Compound	Symmetry	Functional	Surface energy σ [J/m^2]
(100)-oriented AlGa8Ag16B7Se32 surface	I-4	r2SCAN	0.52